Simulation summary

ilmenite iron titanium trioxide (space group R-3), on the r2SCAN+U structure
functional: G0W0@r2SCAN+U
theoretical direct gap E_g^dir: 1.88 eV